2D heterostructure GeH/BiOBr / r²SCAN+rVV10 / Eb 8.49 meV Å⁻² / interface dipole barrier 0.018 eV